Simulation summary

orthorhombic O₃SmTi (Pnma, orthorhombic), (010)-oriented surface, terminated by a half-occupied layer of SmO, with O beneath | r²SCAN+U (remark: 4f levels left out) | computed gap at face: 0.51 eV
monoclinic Mg₆S₅Se (C2/m, monoclinic), (101̄)-oriented surface, Mg6S5Se-terminated, with Mg6S5Se beneath | r2SCAN | surface energy: 0.47 J/m²